compound & space group & case & theory & remark & result \\
\hline
Al8Cu3Pt & Pm-3m & - & r2SCAN, for the best-conducting or the mean polarisation & - & energy of the lowest-lying plasmon mode for the most conducting or the mean polarization 16.88 eV \\
In2Cd2Ca4Te & I4/mmm & wavelength: 800, thickness: 10 & PBE, for the best-conducting or the mean polarisation & - & energy of the lowest-lying plasmon mode for the most conducting or the mean polarization 11.37 eV \\
Ni2AcAs2 & I4/mmm & - & r2SCAN, for the best-conducting or the mean polarisation & above a zero of ε1 at 1.81 eV that is too damped to count & energy of the lowest-lying plasmon mode for the most conducting or the mean polarization 14.89 eV \\
Rb4Te & R-3m & - & r2SCAN, for the best-conducting or the mean polarisation & - & energy of the lowest-lying plasmon mode for the most conducting or the mean polarization 1.73 eV \\
In3MgBa & I-4m2 & wavelength: 250, thickness: 10 & PBEsol, for the best-conducting or the mean polarisation & above a zero of ε1 at 0.95 eV that is too damped to count & energy of the lowest-lying plasmon mode for the most conducting or the mean polarization 10.35 eV \\
SnZn2Pt2Sb & P-4m2 & - & r2SCAN+rVV10, for the best-conducting or the mean polarisation & - & energy of the lowest-lying plasmon mode for the most conducting or the mean polarization 15.18 eV \\
In6MgCa & Fm-3m & wavelength: 532, thickness: 10 & PBEsol, for the best-conducting or the mean polarisation & - & energy of the lowest-lying plasmon mode for the most conducting or the mean polarization 11.17 eV \\
InZnMg2 & Fm-3m & - & r2SCAN, for the best-conducting or the mean polarisation & - & energy of the lowest-lying plasmon mode for the most conducting or the mean polarization 11.69 eV \\
RuMoZr2 & Fm-3m & wavelength: 633, thickness: 10 & r2SCAN, for the best-conducting or the mean polarisation & - & energy of the lowest-lying plasmon mode for the most conducting or the mean polarization 12.12 eV \\
BiPtSr & Pnma & - & r2SCAN+rVV10, for the best-conducting or the mean polarisation & - & energy of the lowest-lying plasmon mode for the most conducting or the mean polarization 12.09 eV \\
TlCsC4 & Immm & - & r2SCAN+rVV10, for the best-conducting or the mean polarisation & - & energy of the lowest-lying plasmon mode for the most conducting or the mean polarization 3.19 eV \\
GaCuMg & P63/mmc & wavelength: 250, thickness: 10 & PBEsol, for the best-conducting or the mean polarisation & - & energy of the lowest-lying plasmon mode for the most conducting or the mean polarization 13.47 eV \\
PbZr2C & P63/mmc & - & r2SCAN+rVV10, for the best-conducting or the mean polarisation & - & energy of the lowest-lying plasmon mode for the most conducting or the mean polarization 15.84 eV \\
SnPtMg & F-43m & - & r2SCAN+rVV10, for the best-conducting or the mean polarisation & - & energy of the lowest-lying plasmon mode for the most conducting or the mean polarization 2.89 eV \\
Na4AuTl & Fmmm & - & r2SCAN, for the best-conducting or the mean polarisation & - & energy of the lowest-lying plasmon mode for the most conducting or the mean polarization 8.45 eV \\
Hg4ZrCl5 & Amm2 & wavelength: 633, thickness: 10 & r2SCAN+rVV10, for the best-conducting or the mean polarisation & - & energy of the lowest-lying plasmon mode for the most conducting or the mean polarization 3.20 eV; interband onset energy (interband ε₂ = 1, best-conducting or average polarisation) 0.73 eV \\